Within r²SCAN molecular dynamics, one impact of a neutral 6.8 eV Xe atom on bare Pt(111) (incident at 30° from the normal, on a line that passes 1.75 Å from Pt at the top and 1.50 Å from Pt at the top, slab at 0 K) (remark: one trajectory, not a mean) is found to have a maximum penetration depth of Xe below the topmost surface atom (negative if above it) of -1.70 Å, a minimum projectile–Pt distance along the trajectory of 2.23 Å and a maximum Pt recoil energy in the slab of 1.12 eV.